| Formula | Space group | Theory | Result |
|---|---|---|---|
| PdTbAs | No. 62 | r2SCAN, with independent particles | film's extinction coefficient k at 193 nm 1.93; film's refractive index n at 193 nm 2.09; thickness for an optical density of 3 at 193 nm 54 nm |
| indium bismuthide | No. 225 | r2SCAN+rVV10, with independent particles | film's extinction coefficient k at 193 nm 2.07; film's refractive index n at 193 nm 0.85 |